DFT results

At the r²SCAN level, the (010) surface of Li4MgCd2ZnTe4Br4 [Pmc21] shows a specific surface energy of 0.2 J/m^2.

According to vdW-DF3-opt2, hexagonal titanium niobium sulfide TiNb2S6 (0001) [#193] has a WF of 6.3 eV.

At the r²SCAN level, cubic Ti6AgAu intermetallic [#200] shows a ΔH_f of -0.2 eV atom⁻¹.

At the r²SCAN level, monoclinic silver zinc tantalum oxide AgZn7Ta16O48 (110) [#8] shows a specific surface energy of 1.0 J/m^2.

At the HSE06 level, Sr3Zn2As2S2 [R-3m] shows a calculated E_g (direct) of 1.46 eV.

At the vdW-DF-cx level, hexagonal mercury phosphide HgP2 [#194] shows a total magnetic moment per atom of 0.0 μB/atom.

At the r²SCAN level, MgGaIO6 [P321] shows a bulk modulus B of 151 GPa.

At the r²SCAN level, PrNi7 [C2/m] shows a shear modulus of 55 GPa and a Young's modulus E of 148 GPa.

According to r²SCAN, the C_i defect in Ni3Ti-type ZrPd3 has an E_bind (single C interstitial) of -2.52 eV, a ΔV on adding one C atom of 10.3 Å^3 and a difference in total cell magnetic moment (with minus without one interstitial C atom) of 0.00 Bohr magnetons.

According to r²SCAN, the neutral Vac_Pt defect in tetragonal YPt5Al intermetallic [#123] (Pt-rich conditions) has an energy of formation of 0.9 eV.

At the r²SCAN level, triclinic BiAs3O6 [#2] shows a volume per atom of 17 Å³ per atom.

At the r²SCAN level, cubic perovskite RbPaO3 shows a bulk modulus B of 143 GPa.